Computed values

CdIBr in P3m1 was studied in rev-vdW-DF2, where its net magnetic moment equals 0.00 μB per atom.